cyclo[CH(O)CHCHCHCHCH]_ads → cyclo[CCHCHCH(O)CHCH]_ads + H_ads at the molybdenum (110) surface | harmonic transition-state theory on r2SCAN+rVV10//rev-vdW-DF2 (remark: the same calculation in rev-vdW-DF2 missed its lab check on barriers) | log10 of the forward rate constant in s⁻¹ (200 °C): 3.3 | log10 of the forward rate constant in s⁻¹ (300 °C): 5.1 | log10 of the forward rate constant in s⁻¹ (400 °C): 6.3 | log10 of the backward rate constant in s⁻¹ (300 °C, per site at unit coverages): 4.1
elementary step SiH_ad → H_ad + Si_ad on the Rh(111) surface in the presence of 7.0 coadsorbed SiCl per nm², lateral cell area: 1.01 nm² | harmonic transition-state theory on rev-vdW-DF2 (remark: this method missed its lab check on clean surfaces' barriers; the barrier may be too high, as the path starts above the reactants' lowest state; the layer rearranges into a higher form than its reference, and a lower one may exist) | log10 of the forward rate constant in s⁻¹ (200 °C): 4.0 | log10 of the forward rate constant in s⁻¹ (300 °C): 5.6 | log10 of the forward rate constant in s⁻¹ (400 °C): 6.8 | log10 of the backward rate constant in s⁻¹ (300 °C, per site at unit coverages): 5.4
the reaction dmbd* + O* → CH3C(CH)C(CH2)CH3* + OH* on Ru(0001), dmbd: 2,3-dimethylbutadiene | harmonic transition-state theory on optB88-vdW//rev-vdW-DF2 (remark: the same calculation in rev-vdW-DF2 missed its lab check on barriers) | log10 of the forward rate constant in s⁻¹ (200 °C, per site at unit coverages): 0.0 | log10 of the forward rate constant in s⁻¹ (300 °C, per site at unit coverages): 2.3 | log10 of the forward rate constant in s⁻¹ (400 °C, per site at unit coverages): 4.0 | log10 of the backward rate constant in s⁻¹ (300 °C, per site at unit coverages): 4.5
reaction Ir(EtCp)(cod)* + O* → Ir(cod)* + cyclo[C(CH2CH3)(O)CHCHCHCH]* on Ir(111), cod: 1,5-cyclooctadiene | harmonic transition-state theory on RPBE//rev-vdW-DF2 (remark: DFT didn't follow the whole path) | log10 of the forward rate constant in s⁻¹ (200 °C, per site at unit coverages): 2.9 | log10 of the forward rate constant in s⁻¹ (300 °C, per site at unit coverages): 4.5 | log10 of the forward rate constant in s⁻¹ (400 °C, per site at unit coverages): 5.6 | log10 of the backward rate constant in s⁻¹ (300 °C, per site at unit coverages): -8.2